Calculated properties

optB88-vdW//rev-vdW-DF2 gives TiHCl3 adsorbed on Al-terminated Al3Ti(110) (remark: the same calculation in rev-vdW-DF2 missed its lab check) an E_f [reference phases: Ti(s), HCl(g), H2(g)] of -6.09 eV.